Task: estimate the PBEsol result for Zn4SSeTe2 (space group P-42m, #111) (remark: without LO-TO splitting).
Answer: maximum zone-center phonon frequency (no LO-TO splitting) 268 cm-1

Q: What does AM05 give for Cu4Zr2Se3S3 (space group Cm)?
A: The average volume per atom is 19.8 Å³/atom.

Q: What does r2SCAN give for SrMg4AsP7 (space group P1, #1) (remark: doubtful)?
A: The average high-frequency dielectric constant is 10.09 and the isotropically averaged refractive index n(λ → ∞) is 3.176.

Q: What does PBEsol give for YTl2BiSe3S (space group Pm, #6) (remark: doubtful)?
A: The average high-frequency dielectric constant is 12.92 and the isotropically averaged refractive index n(λ → ∞) is 3.595.

Q: What does GW (G0W0 from HSE06) give for BaLaCl5 (space group C2/c, #15)?
A: The computed Eg is 6.95 eV.

Q: What does GFN1-xTB (tight binding) give for zinc blende SiGe ((110) plane strained biaxially by +2.4%)?
A: The average volume per atom is 23.9 Å³/atom.

Q: What does PBEsol give for BiInS3 (space group P2_1/m, #11) ((010) plane strained biaxially by -1.6%) (remark: without LO-TO splitting)?
A: The maximum zone-center phonon frequency (no LO-TO splitting) is 310 cm-1.

Q: What does PET-OMat-S (machine-learned potential) give for Ga3AlInBi3Sb2 (space group P1, #1)?
A: The formation energy is -0.01 eV atom⁻¹.

Task: estimate the optB88-vdW result for Mo2IrRh (space group P4/mmm, #123).
Answer: formation energy -0.26 eV atom⁻¹

Task: estimate the MVS result for SrCu2Te2 (space group I4/mmm, #139) (remark: doubtful).
Answer: harmonic average of the effective mass of holes over crystal directions 0.621 m₀

Task: estimate the revTPSS result for TiPdIrAu (space group I-4m2, #119).
Answer: near-Fermi-level density of states (DOS, window half-width ≈ 0.2 eV) 0.470 states/eV per atom and mean magnitude of the group velocity on the Fermi surface 4.464 10⁵ m/s

Task: estimate the r2SCAN result for Ga2BAs2Sb (space group Imm2).
Answer: CBM effective mass 0.18 m₀